Simulation summary

Mg₂Zr (space group I4/mmm, #139) by DFT-r2SCAN → field gradient Vzz (Mg) -0.10 ×10²¹ V/m², field gradient's asymmetry (Mg) 0.22, quadrupole coupling size (Mg) 0.469 MHz, highest NQR line (Mg) 0.139 MHz, field gradient Vzz (Zr) 2.91 ×10²¹ V/m², field gradient's asymmetry (Zr) 0.52
RbSbH₂Cl₈ (space group P1̄, #2) by r2SCAN+rVV10 → field gradient Vzz (Rb) -4.62 ×10²¹ V/m², field gradient's asymmetry (Rb) 0.92, quadrupole coupling size (Rb) 14.9 MHz, highest NQR line (Rb) 8.44 MHz, field gradient Vzz (Sb) 2.24 ×10²¹ V/m², field gradient's asymmetry (Sb) 0.72
KIn3Br4 (space group P2/c) by r2SCAN+rVV10 → field gradient Vzz (K) -1.03 ×10²¹ V/m², field gradient's asymmetry (K) 0.34, quadrupole coupling size (K) 1.50 MHz, highest NQR line (K) 0.763 MHz
MgFeRh₄Ga₂ (space group P4/mmm, #123) by DFT-r2SCAN → field gradient Vzz (Rh) 0.82 ×10²¹ V/m², field gradient's asymmetry (Rh) 0.00
Tl₂Ag₃(PO₄)₃ (space group C2/c, #15) by DFT-r2SCAN → field gradient Vzz (Tl) -14.5 ×10²¹ V/m², field gradient's asymmetry (Tl) 0.22
Zn₂Ga₅Al₂ (space group P1̄, #2) by DFT-r2SCAN → field gradient Vzz (Zn) 2.95 ×10²¹ V/m², field gradient's asymmetry (Zn) 0.85, quadrupole coupling size (Zn) 8.69 MHz, highest NQR line (Zn) 2.36 MHz, field gradient Vzz (Al) 0.65 ×10²¹ V/m², field gradient's asymmetry (Al) 0.82
polonium tetrafluoride (space group I4₁/amd, #141) by DFT-r2SCAN → field gradient Vzz (Po) 16.3 ×10²¹ V/m², field gradient's asymmetry (Po) 0.00, field gradient Vzz (F) 9.64 ×10²¹ V/m², field gradient's asymmetry (F) 0.25
Mg₄AuBi (space group Pmc2₁, #26) by DFT-r2SCAN → field gradient Vzz (Bi) 16.0 ×10²¹ V/m², field gradient's asymmetry (Bi) 0.67, quadrupole coupling size (Bi) 163 MHz, highest NQR line (Bi) 26.1 MHz
BiInRuO₆ (space group P3̄1c, #163) by DFT-r2SCAN → field gradient Vzz (O) -7.54 ×10²¹ V/m², field gradient's asymmetry (O) 0.94, quadrupole coupling size (O) 4.66 MHz, highest NQR line (O) 1.25 MHz
Rh₂AuSn₄ (space group R3̄m, #166) by DFT-r2SCAN → field gradient Vzz (Rh) -4.09 ×10²¹ V/m², field gradient's asymmetry (Rh) 0.00
ordered Mg₀.₆Zn₀.₄ (space group P4₂/mnm, #136) by DFT-r2SCAN → field gradient Vzz (Zn) 1.87 ×10²¹ V/m², field gradient's asymmetry (Zn) 0.58, quadrupole coupling size (Zn) 5.53 MHz, highest NQR line (Zn) 1.57 MHz
Ti₃AuAl₂ (space group Cmmm, #65) by DFT-r2SCAN → field gradient Vzz (Al) -2.47 ×10²¹ V/m², field gradient's asymmetry (Al) 0.06, quadrupole coupling size (Al) 8.74 MHz, highest NQR line (Al) 2.62 MHz
Ba₂CaFeV₂F₁₄ (space group C2/c, #15) by r2SCAN+U → field gradient Vzz (Ba) 5.31 ×10²¹ V/m², field gradient's asymmetry (Ba) 0.54, quadrupole coupling size (Ba) 30.3 MHz, highest NQR line (Ba) 15.9 MHz, field gradient Vzz (Ca) -2.68 ×10²¹ V/m², field gradient's asymmetry (Ca) 1
BaCa₂Pt₂ (space group I4/mmm, #139) by DFT-r2SCAN → field gradient Vzz (Ba) 12.9 ×10²¹ V/m², field gradient's asymmetry (Ba) 0.00, quadrupole coupling size (Ba) 73.9 MHz, highest NQR line (Ba) 36.9 MHz, field gradient Vzz (Ca) 0.32 ×10²¹ V/m², field gradient's asymmetry (Ca) 0.00
MnSbTe (space group P3m1, #156) by r2SCAN+rVV10 → field gradient Vzz (Mn) 0.29 ×10²¹ V/m², field gradient's asymmetry (Mn) 0.00, quadrupole coupling size (Mn) 2.28 MHz, highest NQR line (Mn) 0.685 MHz, field gradient Vzz (Sb) 12.3 ×10²¹ V/m², field gradient's asymmetry (Sb) 0.00
Li₃Y₃ZrO₈ (space group C222, #21) by DFT-r2SCAN → field gradient Vzz (Zr) -6.61 ×10²¹ V/m², field gradient's asymmetry (Zr) 0.01, quadrupole coupling size (Zr) 28.1 MHz, highest NQR line (Zr) 8.44 MHz